low-density non-crystalline InGaZnO<sub>4</sub> (mass density 5.53 g/cm³), O atom (bonded to 2 In and 2 Zn; 3.74 Å from the defect) at interstitial H (charge +1; as a hydroxyl; nearest metals Zn at 2.4 Å, Ga at 2.6 Å, Ga at 2.6 Å, In at 3.1 Å and Zn at 3.2 Å) / r2SCAN (remark: not checked against measurements; a learned potential made the glass; without the cell's charged background, about 0.2 eV higher per unit of positive charge; with the core hole its sign may differ) / O 1s binding energy shift without final-state effects, relative to the O average in the defect-free film -0.07 eV / initial-state ΔBE(O 1s) vs. the same atom without the defect 0.12 eV
a-InGaZnO (In:Ga:Zn = 4:2:3), O atom (bonded to 3 In; 2.93 Å from the defect) at an O vacancy holding one H (charge +1; as H on metal; the missing O was bonded to 3 In and 1 Zn; nearest metals In at 2.1 Å, In at 2.3 Å, Zn at 2.4 Å, In at 2.7 Å and Zn at 3.1 Å) / r2SCAN (remark: not checked against measurements; a learned potential made the glass; without the cell's charged background, about 0.2 eV higher per unit of positive charge; with the core hole its sign may differ) / O 1s binding energy shift without final-state effects, relative to the O average in the defect-free film -0.15 eV / initial-state ΔBE(O 1s) vs. the same atom without the defect 0.01 eV